## Si₂H₆* → 2 SiH₃* reaction on the mixed nickel/silicon-terminated NiSi(111) carrying 1.7 CH₂CHCH₂ nm⁻², surface cell area 1.16 nm²
rev-vdW-DF2 results
remark: the saddle has no imaginary mode on a rigid slab; the surface itself rearranges; an earlier saddle may be higher
Si-Si distance in the transition state (breaking bond): 3.28 Å
net Bader charge on the adsorbate in the transition state: -0.17 e
zero-point correction to the forward barrier: 0.00 eV

## reaction Si3H8* → SiH3SiH2* + SiH3* on Si-terminated PtSi(011) (axes b < a < c) precovered with 15.8 Si per nm², surface cell area 1.58 nm²
rev-vdW-DF2 results
remark: the search may have missed a lower arrangement of the layer
Si-Si distance in the transition state (breaking bond): 2.62 Å
magnitude of the transition state's imaginary frequency (rigid slab): 235 cm-1
net Bader charge on the adsorbate in the transition state: 0.01 e
zero-point correction to the forward barrier: -0.04 eV